DFT results

r²SCAN+rVV10 with HSE06 band edges run on K2AuP in Cmcm, Au on K's site finished: (0/1-) thermodynamic transition level above the valence band edge = 1.35 eV, (0/1-) thermodynamic transition level below the conduction band edge = 0.14 eV, (1-/2-) thermodynamic transition level above the valence band edge = 1.40 eV, (1-/2-) thermodynamic transition level below the conduction band edge = 0.09 eV
DFT-r2SCAN run on Zn₆PtIrBa₂ in Fm3̄m, (110)-oriented surface, terminated by 4 Zn over Ba₂IrPtZn₂ finished: work function φ = 3.68 eV
DFT-r2SCAN run on PrHF₁₀B₂ in P2₁/m, (001)-oriented surface, terminated by 2 F (out of HF₃) over B, F, F, HF (out of HF₃) and F, from the bulk band edges (remark: 4f levels left out) finished: E_vac − E_CBM = 3.72 eV
DFT-r2SCAN run on tetragonal lanthanum iron oxyarsenide, (113)-oriented surface, terminated by 0.5 As (out of Fe₂As₂) over La, from the bulk band edges finished: E_vac − E_CBM = 2.76 eV
r²SCAN+rVV10 with HSE06 band edges run on CaBa₂Te₃ in P3̄m1, calcium vacancy finished: emission linewidth at room temperature for electron capture by the +2 charge state = 0.45 eV
r²SCAN with HSE06 band edges run on Li₈N₂Se in I4₁md, carbon on the nitrogen site, growth conditions most conducive to defect formation finished: formation energy in the +3 charge state with the Fermi level at the valence band maximum = -1.20 eV, formation energy in the +2 charge state with the Fermi level at the valence band maximum = -0.27 eV, formation energy in the +1 charge state with the Fermi level at the valence band maximum = 1.25 eV, formation energy in the 0 charge state with the Fermi level at the valence band maximum = 2.13 eV, formation energy in the -1 charge state with the Fermi level at the valence band maximum = 4.27 eV
r²SCAN with HSE06 band edges run on AlCd₂AgS₄ in I4̄2m, cadmium vacancy finished: (1-/2-) thermodynamic transition level above the valence band edge = 1.22 eV, (1-/2-) thermodynamic transition level below the conduction band edge = 1.25 eV
DFT-HSE06 run on WLa₆O₁₂ in R3̄, (213̄4)-oriented surface, terminated by 2 O over La₆WO₈, from the bulk band edges finished: E_vac − E_CBM = 1.14 eV